First-principles data

Q: What does HSE06 on r2SCAN geometries give for an H atom (neighbours Ga at 1.60 Å (which has 3 O), Zn at 2.00 Å (3 O), In at 2.40 Å (4 O); nearest O at 2.65 and 2.66 Å) at an O vacancy holding one H (charge +1; as H on metal; the missing O was bonded to 1 In, 1 Ga and 1 Zn; nearest metals Ga at 1.7 Å, Zn at 2.1 Å, In at 2.3 Å, Zn at 2.8 Å and Zn at 3.0 Å) in amorphous InGaZnO4 (a-InGaZnO4) (remark: such values missed their lab check, which had only other elements; a learned potential made the glass)?
A: The C_Q(²H) is 0.071 MHz and the EFG asymmetry parameter η is 0.26.